First-principles data

At the r2SCAN level, iron incorporated on the silicon sublattice in 4H-SiC (4H, Si(h) site, charge state +2, 2 unpaired electrons) shows a radial distance R of the 4 nearest C atoms from Fe of 1.89 Å and a Fe–C stretching force constant for the 4 nearest C neighbors of 9.1 eV/Å².